First-principles data

Ge2Te (space group #63) was studied in r2SCAN+rVV10, where its calculated density equals 5.43 g/cm³, its energy above the convex hull of competing phases equals 51 meV per atom, its E_coh per atom equals 3.54 eV per atom and its DOS at EF equals 0.11 per eV per atom.
O3-type sodium ferrite (temperature: 300) was studied in Boltzmann equation in r2SCAN+U (remark: without scattering by spins), where its isotropically averaged lattice contribution to the thermal conductivity at 300 K (DFT+U, r2SCAN functional) equals 11.7 W/mK, its minimum over directions of the lattice thermal conductivity κl at 300 K from Boltzmann transport using r2SCAN with a Hubbard U correction equals 7.43 W/mK and its lattice thermal conductivity anisotropy κ_max/κ_min at 300 K (r2SCAN+U, BTE) equals 1.85.
Within r2SCAN meta-GGA, Na3BiSe3 (space group #198) is found to have a pressure dependence of the mean index of refraction d⟨n⟩/dP of 93.75 10⁻³ per GPa, a highest photoelastic stress coefficient of 50.73 per TPa, a max. AOFM for longitudinal acoustic waves of 298.33 10⁻¹⁵ s³/kg and a maximum n⁷p²/(ρv) for Brillouin scattering of 3307.6 10⁻⁹ m² s/kg.
Within r2SCAN meta-GGA, the (111) surface of ZrSi2 (space group Cmcm) is found to have a surface energy of 1.5 J/m2.
Within G₀W₀@r2SCAN, with spin-orbit coupling where it matters, averaged at 300 K, over all directions, platinum(IV) sulfide (PtS2) (space group #166) is found to have a mean effective mass of conduction electrons from one-shot GW of 0.54 m_0.
CdBi2 (space group Pa-3) was studied in r2SCAN+rVV10, where its bulk elastic modulus equals 48 GPa.
As measured, BeSiN2 (wurtzite, P63mc) has a density of 3.24 g/cm³ (calculated from lattice parameters, X-ray). beryllium silicon nitride (BeSiN2) (space group #92) was studied in HSE06 hybrid DFT, where its theoretical smallest valence-to-conduction band separation at the same k-point equals 6.63 eV, its calculated density equals 3.14 g/cm³ and its energy above the convex hull of competing phases equals 28 meV per atom.
Within r2SCAN meta-GGA, Be7C2N2 (space group #115) is found to have a shear modulus of 150 GPa and a Young's modulus of 361 GPa.
CsSr2As (space group #166) was studied in optB86b-vdW, where its calculated density equals 2.93 g/cm³ and its DOS at EF equals 1.05 per eV per atom.
KBaBiUO7 (space group #74) (temperature: 300) was studied in derived from AMSET without the carriers' screening of phonons (r2SCAN's bands fitted to HSE06's, with spin-orbit coupling), and from the phonons' Boltzmann equation (r2SCAN), where its peak n-type ZT at 900 K with the lattice thermal conductivity scaled from 300 K equals 0.42.
lead hafnate (PbHfO3) (space group #55) was studied in r2SCAN with the gap of HSE06, with independent particles, where its 193 nm k value of the film equals 1.48 and its real part of the film's complex refractive index at 193 nm equals 2.98.
ZnBeTe2 (space group #33) was studied in r2SCAN+rVV10, where its theoretical VBM–CBM gap equals 2.3 eV.